DFT results

At the r²SCAN level, A15 V3Au [Pm-3n] (-1% uniaxial strain along [001]) shows a density of 10.27 g/cm³, a mean distance to the nearest neighbour of 2.478 Å, a shortest distance from Au to its first shell of neighbours of 2.692 Å, a longest distance from Au to its first shell of neighbours of 2.711 Å and a mean transverse strain of 0.237 %.

At the r²SCAN level, A15 Nb3Sn [Pm-3n] (+2% biaxial strain in the (001) plane) shows a density of 8.673 g/cm³, a mean distance to the nearest neighbour of 2.694 Å, a shortest distance from Nb to its first shell of neighbours of 2.601 Å, a longest distance from Nb to its first shell of neighbours of 3.311 Å and a strain normal to the (001) plane of -1.890 %. Experimentally, unstrained Nb3Sn (Cr3Si type, Pm-3n) has a density of 8.95 g/cm³.